compound & symmetry & theory & remark & ΔE$_{f}$ [eV/atom] \\
\hline
Ba$_{3}$IrO$_{6}$ & C2/m, no. 12 & MS0 & doubtful: it includes the strain energy of another functional's geometry & -2.15 \\
Ba$_{3}$MgCd$_{3}$Au$_{4}$ & Cm, no. 8 & DFT (PBEsol) & - & -0.55 \\